Simulation summary

Within DFT-HSE06, Cs2LiF3 (Cmcm) is found to have a calculated E_gap of 7.73 eV. Within vdW-DF3-opt2, KCdI3 (Cmcm) is found to have a calculated E_gap of 1.63 eV.